Q: What does HSE06 ΔSCF on r2SCAN+rVV10 geometries give for a surface O atom (bonded to H, and to C of the adsorbate; accepting an H bond from O, donating an H bond to O; 1.0 Å above the adsorbate-free surface's top heavy atom) beside reacted HCHO (turned into CH3O2 (with OH from the slab, on Si)) on hydroxylated α-cristobalite SiO2(101) (single silanols, 4.9 OH/nm²) (at a coverage of 0.61/nm²) (remark: its lab check passed, but had no case like this; other products may be lower)?
A: The core-level O 1s binding energy (from the vacuum level of the adsorbate-free surface, calibrated to one measured line) is 538.73 eV and the core-level O 1s binding-energy shift (relative to the substrate's own line) is 0.78 eV.